Relaxed structures from a DFT study of interstitial Ti at the 90° Shockley partial in Si (Fd-3m)

They can include metastable forms and reference structures, such as a clean host or a free molecule. Learned potentials proposed many of the starting structures, and made any amorphous part.

The defect in the dipole's cell (Si576Ti), relaxed in r2SCAN:
577
Lattice="18.8433 -18.9121 -0.0004 21.0148 18.9121 -0.0003 0 0 15.3992" pbc="T T T"
Si 16.461 -12.988 0.034
Si 23.088 -12.984 0.042
Si 18.675 -12.2 0.032
Si 25.261 -12.145 0.039
Si 11.93 -9.856 0.023
Si 7.476 -6.661 0.045
Si 9.705 -5.792 0.042
Si 31.421 -0.534 0.001
Si 30.733 3.352 0.035
Si 30.724 5.776 0.026
Si 32.951 6.656 0.033
Si 26.254 9.056 0
Si 28.495 9.851 0.026
Si 15.181 12.163 0.021
Si 21.759 12.21 0.029
Si 17.355 12.994 0.027
Si 23.974 12.998 0.041
Si 21.014 -16.148 0.088
Si 16.566 -15.346 0.067
Si 9.696 -3.375 0.064
Si 5.075 -2.748 0.099
Si 38.005 -0.39 0.134
Si 35.371 2.761 0.069
Si 8.646 2.901 0.127
Si 4.346 3.574 0.095
Si 17.269 15.344 0.068
Si 23.879 15.358 0.078
Si 19.443 16.16 0.077
Si 4.748 -0.392 0.248
Si 2.494 0.406 0.171
Si 35.773 0.415 0.16
Si 9.09 0.622 0.528
Si 11.356 0.631 1.426
Si 15.734 -0.396 1.697
Si 13.145 -3.477 1.824
Si 19.89 -3.545 1.841
Si 28.513 -2.842 1.834
Si 15.443 -2.743 1.825
Si 22.123 -2.734 1.84
Si 28.811 -0.472 1.751
Si 22.378 -0.382 1.787
Si 17.994 0.394 1.767
Si 24.629 0.409 1.756
Si 18.278 2.743 1.824
Si 24.954 2.751 1.847
Si 11.773 2.913 1.786
Si 20.514 3.549 1.841
Si 13.986 3.601 1.808
Si 14.05 5.94 1.847
Si 15.288 -9.85 1.922
Si 21.939 -9.85 1.921
Si 28.519 -9.788 1.874
Si 17.519 -9.061 1.915
Si 10.812 -9.034 1.949
Si 24.133 -9.044 1.916
Si 30.733 -6.771 1.872
Si 17.552 -6.697 1.878
Si 24.14 -6.705 1.884
Si 32.915 -5.982 1.944
Si 13.082 -5.858 1.877
Si 19.784 -5.904 1.876
Si 26.346 -5.95 1.87
Si 26.348 -3.621 1.859
Si 27.255 3.49 1.855
Si 20.628 5.908 1.873
Si 27.329 5.865 1.891
Si 29.594 6.613 1.942
Si 16.258 6.702 1.869
Si 22.861 6.699 1.885
Si 9.685 6.807 1.865
Si 16.284 9.045 1.905
Si 29.61 9.021 1.948
Si 22.899 9.062 1.917
Si 11.901 9.822 1.873
Si 25.13 9.847 1.929
Si 18.481 9.851 1.914
Si 18.45 12.204 1.949
Si 17.699 -16.144 2.001
Si 19.895 -15.35 2.005
Si 13.083 -13.04 1.961
Si 19.786 -12.996 1.964
Si 15.311 -12.223 1.953
Si 21.982 -12.201 1.961
Si 10.826 -6.627 1.954
Si 6.322 -5.89 1.975
Si 32.911 -3.656 2.035
Si 6.25 -3.516 2.012
Si 35.03 -2.745 2
Si 8.469 -2.65 2.024
Ti 30.856 -1.788 2.033
Si 31.944 2.596 1.982
Si 5.441 2.771 2.03
Si 34.166 3.494 1.984
Si 7.568 3.666 2.039
Si 7.508 5.999 1.97
Si 25.109 12.217 1.961
Si 20.647 13.001 1.959
Si 20.55 15.357 1.998
Si 22.745 16.153 2.01
Si 1.428 -0.398 2.09
Si 34.668 -0.403 2.062
Si 32.383 0.25 2.093
Si 39.038 0.411 2.071
Si 5.812 0.423 2.199
Si 8.09 -0.311 2.386
Si 12.37 -0.304 3.42
Si 14.662 0.407 3.598
Si 12.024 -2.648 3.74
Si 19.061 -0.402 3.703
Si 25.587 -0.385 3.721
Si 21.308 0.409 3.72
Si 27.8 0.356 3.67
Si 14.992 2.751 3.724
Si 10.772 3.764 3.736
Si 18.632 -9.847 3.846
Si 25.223 -9.82 3.845
Si 14.162 -9.059 3.842
Si 20.845 -9.054 3.841
Si 27.422 -9.044 3.804
Si 14.192 -6.675 3.806
Si 20.87 -6.696 3.807
Si 27.418 -6.724 3.797
Si 29.635 -6.023 3.778
Si 16.445 -5.907 3.798
Si 23.081 -5.893 3.806
Si 29.621 -3.707 3.78
Si 16.543 -3.543 3.757
Si 23.17 -3.538 3.777
Si 18.803 -2.754 3.763
Si 25.381 -2.739 3.787
Si 28.336 2.673 3.796
Si 21.595 2.759 3.766
Si 17.215 3.537 3.752
Si 23.855 3.549 3.776
Si 17.322 5.894 3.789
Si 23.965 5.911 3.808
Si 10.778 6.069 3.777
Si 12.996 6.749 3.776
Si 19.537 6.697 3.802
Si 26.219 6.679 3.821
Si 13.001 9.07 3.798
Si 19.573 9.056 3.835
Si 15.2 9.838 3.831
Si 21.788 9.849 3.846
Si 21.011 -16.152 3.938
Si 16.552 -15.355 3.917
Si 16.452 -12.996 3.883
Si 23.084 -12.99 3.892
Si 18.667 -12.207 3.882
Si 25.256 -12.154 3.889
Si 11.924 -9.865 3.871
Si 7.478 -6.663 3.893
Si 9.706 -5.792 3.89
Si 9.698 -3.375 3.913
Si 5.075 -2.749 3.949
Si 35.354 2.752 3.92
Si 30.698 3.337 3.884
Si 4.343 3.569 3.945
Si 30.706 5.764 3.873
Si 32.937 6.644 3.881
Si 26.253 9.057 3.851
Si 28.496 9.849 3.874
Si 15.173 12.174 3.868
Si 21.759 12.209 3.88
Si 17.348 13 3.876
Si 23.974 12.998 3.89
Si 17.265 15.351 3.919
Si 23.88 15.357 3.929
Si 19.438 16.162 3.928
Si 31.835 -2.969 4.049
Si 37.946 -0.394 3.987
Si 2.493 0.404 4.023
Si 35.68 0.397 4.01
Si 8.648 2.901 3.977
Si 4.748 -0.392 4.099
Si 31.099 -0.639 4.26
Si 9.094 0.623 4.376
Si 11.359 0.632 5.274
Si 28.949 -0.592 5.441
Si 15.733 -0.396 5.551
Si 17.992 0.393 5.623
Si 11.774 2.914 5.635
Si 28.518 -9.793 5.725
Si 30.725 -6.769 5.718
Si 17.549 -6.698 5.73
Si 24.148 -6.702 5.733
Si 13.082 -5.859 5.726
Si 19.78 -5.907 5.729
Si 26.351 -5.935 5.719
Si 26.411 -3.605 5.697
Si 13.145 -3.477 5.674
Si 19.881 -3.548 5.697
Si 28.612 -2.882 5.692
Si 15.443 -2.743 5.676
Si 22.111 -2.739 5.702
Si 22.338 -0.386 5.666
Si 24.567 0.417 5.655
Si 18.277 2.741 5.675
Si 24.941 2.757 5.707
Si 20.512 3.549 5.694
Si 27.241 3.505 5.722
Si 13.987 3.601 5.657
Si 14.05 5.941 5.697
Si 20.627 5.907 5.724
Si 16.257 6.703 5.716
Si 22.86 6.7 5.737
Si 9.686 6.803 5.715
Si 11.899 9.823 5.718
Si 17.695 -16.146 5.848
Si 13.082 -13.033 5.811
Si 19.784 -12.997 5.812
Si 15.31 -12.22 5.802
Si 21.981 -12.202 5.811
Si 15.287 -9.848 5.772
Si 21.94 -9.849 5.771
Si 17.518 -9.062 5.766
Si 10.812 -9.034 5.798
Si 24.134 -9.043 5.766
Si 10.826 -6.628 5.803
Si 32.918 -6.004 5.806
Si 6.323 -5.89 5.823
Si 35.019 -2.75 5.849
Si 31.934 2.64 5.832
Si 34.164 3.505 5.833
Si 27.322 5.875 5.751
Si 7.508 5.996 5.82
Si 29.592 6.613 5.794
Si 16.283 9.047 5.751
Si 29.609 9.021 5.798
Si 22.899 9.062 5.767
Si 25.13 9.847 5.78
Si 18.479 9.853 5.762
Si 18.446 12.207 5.797
Si 25.111 12.217 5.81
Si 20.644 13.002 5.808
Si 20.547 15.358 5.848
Si 19.892 -15.352 5.853
Si 32.912 -3.679 5.944
Si 6.253 -3.517 5.86
Si 8.471 -2.65 5.873
Si 1.415 -0.401 5.933
Si 34.592 -0.412 5.947
Si 39.018 0.406 5.91
Si 5.442 2.769 5.879
Si 7.569 3.665 5.889
Si 22.743 16.152 5.859
Si 5.818 0.423 6.045
Si 32.279 0.277 6.052
Si 8.094 -0.311 6.234
Si 12.369 -0.304 7.271
Si 27.962 0.32 7.404
Si 14.659 0.408 7.449
Si 25.69 -0.391 7.528
Si 27.417 -6.729 7.644
Si 29.635 -6.048 7.642
Si 16.446 -5.905 7.65
Si 29.639 -3.747 7.619
Si 16.542 -3.542 7.61
Si 23.191 -3.532 7.625
Si 18.801 -2.753 7.619
Si 25.411 -2.74 7.614
Si 12.023 -2.647 7.59
Si 19.052 -0.4 7.567
Si 21.295 0.411 7.595
Si 28.371 2.659 7.626
Si 14.99 2.753 7.576
Si 21.592 2.761 7.622
Si 17.213 3.537 7.602
Si 23.852 3.554 7.635
Si 10.772 3.762 7.587
Si 17.322 5.893 7.637
Si 10.778 6.068 7.628
Si 12.994 6.75 7.626
Si 12.997 9.072 7.647
Si 16.454 -12.993 7.732
Si 23.084 -12.991 7.741
Si 18.669 -12.205 7.731
Si 25.255 -12.156 7.739
Si 11.927 -9.857 7.722
Si 18.635 -9.845 7.695
Si 25.222 -9.823 7.695
Si 14.165 -9.054 7.693
Si 20.849 -9.051 7.691
Si 27.419 -9.047 7.654
Si 7.477 -6.661 7.743
Si 14.193 -6.672 7.657
Si 20.877 -6.693 7.657
Si 23.09 -5.888 7.654
Si 9.706 -5.792 7.74
Si 30.718 3.364 7.739
Si 30.713 5.783 7.729
Si 23.963 5.915 7.663
Si 19.536 6.697 7.651
Si 26.216 6.686 7.678
Si 32.944 6.654 7.733
Si 19.573 9.055 7.683
Si 26.252 9.062 7.705
Si 15.201 9.826 7.683
Si 21.788 9.849 7.695
Si 28.495 9.851 7.724
Si 15.175 12.156 7.726
Si 21.76 12.208 7.727
Si 17.345 13 7.725
Si 23.975 12.997 7.738
Si 21.013 -16.152 7.784
Si 16.554 -15.352 7.764
Si 9.697 -3.375 7.763
Si 31.766 -2.881 7.823
Si 5.078 -2.75 7.796
Si 37.942 -0.395 7.832
Si 35.355 2.754 7.766
Si 8.647 2.901 7.827
Si 4.344 3.569 7.793
Si 17.258 15.353 7.773
Si 23.883 15.357 7.775
Si 19.433 16.162 7.776
Si 4.753 -0.393 7.941
Si 2.5 0.405 7.858
Si 35.674 0.395 7.86
Si 31.306 -0.597 8.107
Si 9.093 0.622 8.227
Si 11.357 0.632 9.125
Si 29.076 -0.597 9.207
Si 15.726 -0.395 9.404
Si 26.439 -3.575 9.541
Si 13.143 -3.475 9.525
Si 19.895 -3.542 9.546
Si 28.657 -2.883 9.527
Si 15.441 -2.742 9.527
Si 22.131 -2.735 9.548
Si 22.396 -0.385 9.505
Si 17.983 0.396 9.48
Si 24.657 0.406 9.478
Si 18.274 2.745 9.528
Si 24.963 2.752 9.55
Si 11.772 2.914 9.486
Si 13.984 3.604 9.508
Si 20.509 3.552 9.548
Si 14.047 5.945 9.549
Si 15.294 -9.84 9.622
Si 21.948 -9.841 9.621
Si 28.519 -9.792 9.576
Si 17.525 -9.055 9.616
Si 10.813 -9.03 9.648
Si 24.143 -9.032 9.615
Si 30.734 -6.778 9.576
Si 17.556 -6.693 9.58
Si 24.164 -6.688 9.582
Si 32.919 -5.987 9.647
Si 13.081 -5.857 9.577
Si 19.788 -5.901 9.578
Si 26.37 -5.914 9.565
Si 27.265 3.488 9.558
Si 20.625 5.91 9.576
Si 27.333 5.866 9.594
Si 29.595 6.624 9.646
Si 16.258 6.696 9.566
Si 22.858 6.703 9.59
Si 9.685 6.804 9.566
Si 16.287 9.036 9.599
Si 29.61 9.029 9.649
Si 22.898 9.065 9.619
Si 11.901 9.818 9.575
Si 18.48 9.85 9.61
Si 25.129 9.851 9.632
Si 18.45 12.203 9.642
Si 17.704 -16.14 9.693
Si 19.899 -15.346 9.7
Si 13.093 -13.019 9.661
Si 19.79 -12.991 9.661
Si 15.32 -12.211 9.652
Si 21.987 -12.195 9.66
Si 10.826 -6.625 9.654
Si 6.322 -5.89 9.674
Si 32.87 -3.659 9.714
Si 6.252 -3.517 9.71
Si 34.998 -2.759 9.7
Si 8.47 -2.65 9.723
Si 39.05 0.414 9.735
Si 31.961 2.657 9.688
Si 5.441 2.77 9.729
Si 34.184 3.522 9.683
Si 7.567 3.665 9.739
Si 7.507 5.997 9.67
Si 25.109 12.22 9.661
Si 20.648 13 9.654
Si 20.555 15.355 9.69
Si 22.748 16.152 9.704
Si 1.435 -0.399 9.769
Si 34.643 -0.41 9.821
Si 5.814 0.423 9.893
Si 32.358 0.313 9.953
Si 8.091 -0.311 10.084
Si 12.364 -0.304 11.122
Si 28.099 0.31 11.249
Si 14.653 0.409 11.3
Si 12.021 -2.647 11.441
Si 19.068 -0.399 11.407
Si 25.781 -0.387 11.365
Si 21.321 0.409 11.426
Si 14.988 2.753 11.425
Si 10.771 3.763 11.437
Si 18.642 -9.837 11.545
Si 25.227 -9.817 11.545
Si 14.169 -9.049 11.542
Si 20.856 -9.044 11.541
Si 27.423 -9.038 11.503
Si 14.195 -6.668 11.506
Si 20.887 -6.686 11.507
Si 27.426 -6.716 11.493
Si 29.643 -6.03 11.493
Si 16.449 -5.902 11.498
Si 23.101 -5.879 11.503
Si 29.659 -3.724 11.48
Si 16.546 -3.539 11.458
Si 23.211 -3.523 11.473
Si 18.806 -2.751 11.464
Si 25.436 -2.728 11.461
Si 28.402 2.663 11.469
Si 21.6 2.76 11.467
Si 17.211 3.539 11.454
Si 23.863 3.548 11.478
Si 17.32 5.895 11.49
Si 23.967 5.91 11.509
Si 10.777 6.069 11.479
Si 19.534 6.7 11.503
Si 26.222 6.678 11.521
Si 12.993 6.753 11.482
Si 12.997 9.077 11.505
Si 19.572 9.057 11.534
Si 15.205 9.82 11.525
Si 21.787 9.851 11.546
Si 21.013 -16.149 11.635
Si 16.572 -15.341 11.613
Si 16.465 -12.983 11.581
Si 23.086 -12.988 11.592
Si 18.679 -12.197 11.58
Si 25.257 -12.151 11.589
Si 11.931 -9.85 11.572
Si 7.476 -6.661 11.594
Si 9.705 -5.792 11.591
Si 9.695 -3.375 11.613
Si 31.803 -2.888 11.646
Si 5.076 -2.749 11.647
Si 35.38 2.767 11.612
Si 30.737 3.387 11.584
Si 4.344 3.571 11.643
Si 30.723 5.798 11.578
Si 32.954 6.665 11.582
Si 26.254 9.058 11.552
Si 28.495 9.852 11.576
Si 15.185 12.148 11.552
Si 21.759 12.21 11.577
Si 17.355 12.993 11.571
Si 23.974 13 11.59
Si 17.274 15.344 11.601
Si 23.88 15.359 11.627
Si 19.446 16.16 11.617
Si 38.013 -0.39 11.665
Si 2.497 0.406 11.709
Si 35.784 0.419 11.676
Si 8.645 2.901 11.677
Si 4.75 -0.392 11.792
Si 31.385 -0.601 11.944
Si 9.088 0.623 12.078
Si 11.353 0.631 12.976
Si 29.173 -0.554 13.144
Si 15.73 -0.395 13.248
Si 22.413 -0.384 13.339
Si 17.989 0.395 13.319
Si 24.683 0.399 13.307
Si 11.771 2.913 13.336
Si 28.521 -9.786 13.425
Si 17.558 -6.689 13.428
Si 24.173 -6.679 13.433
Si 30.729 -6.749 13.437
Si 13.082 -5.857 13.427
Si 19.79 -5.898 13.425
Si 26.38 -5.897 13.414
Si 26.461 -3.556 13.394
Si 13.144 -3.476 13.374
Si 19.898 -3.54 13.392
Si 28.679 -2.83 13.383
Si 15.442 -2.742 13.375
Si 22.134 -2.732 13.39
Si 18.277 2.744 13.375
Si 24.972 2.748 13.396
Si 27.273 3.483 13.399
Si 13.984 3.601 13.358
Si 20.513 3.551 13.392
Si 14.049 5.941 13.398
Si 20.627 5.909 13.423
Si 27.337 5.862 13.439
Si 16.257 6.703 13.419
Si 22.86 6.701 13.435
Si 9.686 6.808 13.416
Si 11.898 9.838 13.432
Si 17.706 -16.139 13.548
Si 13.105 -13.006 13.51
Si 19.792 -12.989 13.512
Si 15.329 -12.203 13.502
Si 21.989 -12.192 13.51
Si 15.298 -9.834 13.471
Si 21.952 -9.837 13.471
Si 17.528 -9.051 13.465
Si 10.814 -9.031 13.5
Si 24.148 -9.024 13.465
Si 10.826 -6.625 13.504
Si 32.939 -6.024 13.484
Si 6.321 -5.889 13.524
Si 32.943 -3.706 13.506
Si 35.048 -2.764 13.536
Si 31.991 2.682 13.522
Si 34.207 3.539 13.53
Si 7.509 5.999 13.52
Si 29.599 6.62 13.498
Si 16.284 9.046 13.453
Si 29.611 9.026 13.501
Si 22.898 9.063 13.467
Si 25.13 9.848 13.479
Si 18.48 9.851 13.463
Si 18.45 12.204 13.495
Si 25.109 12.218 13.51
Si 20.647 13.002 13.507
Si 20.549 15.357 13.543
Si 19.901 -15.345 13.553
Si 6.25 -3.516 13.561
Si 8.469 -2.649 13.574
Si 1.439 -0.396 13.629
Si 34.79 -0.405 13.617
Si 32.581 0.367 13.641
Si 39.057 0.415 13.602
Si 5.441 2.771 13.579
Si 7.567 3.667 13.589
Si 22.745 16.153 13.557
Si 5.81 0.423 13.746
Si 8.088 -0.311 13.935
Si 12.367 -0.304 14.971
Si 28.047 0.334 15.11
Si 14.658 0.407 15.148
Si 19.068 -0.4 15.248
Si 25.749 -0.383 15.229
Si 27.437 -6.696 15.342
Si 16.448 -5.904 15.347
Si 29.67 -3.642 15.339
Si 16.545 -3.54 15.305
Si 23.198 -3.527 15.32
Si 18.806 -2.752 15.31
Si 25.42 -2.726 15.305
Si 12.022 -2.648 15.29
Si 21.319 0.409 15.259
Si 28.389 2.676 15.327
Si 14.991 2.751 15.274
Si 21.6 2.759 15.313
Si 17.213 3.539 15.302
Si 23.862 3.547 15.321
Si 10.771 3.763 15.287
Si 17.321 5.895 15.339
Si 10.778 6.069 15.328
Si 12.995 6.749 15.328
Si 13 9.071 15.349
Si 18.638 -9.841 15.395
Si 25.233 -9.808 15.394
Si 14.167 -9.053 15.392
Si 20.852 -9.047 15.39
Si 27.431 -9.023 15.352
Si 14.195 -6.671 15.356
Si 20.88 -6.689 15.355
Si 29.651 -5.974 15.363
Si 23.094 -5.883 15.351
Si 31.892 -2.9 15.392
Si 23.967 5.909 15.355
Si 19.536 6.698 15.352
Si 26.222 6.676 15.367
Si 19.573 9.056 15.384
Si 15.202 9.831 15.384
Si 21.788 9.85 15.396
